Calculated properties

formula, space group, case, theory, result
HfPdNi, I4mm, "(110) surface, 4.6 Å film", mBEEF, density of states within about 0.2 eV of the Fermi level 0.646 states/eV per atom
AgCu2, P3_112, "(11-20) surface, film 8.4 angstroms in thickness", DFT-PBEsol, surface energy 1.5 J/m2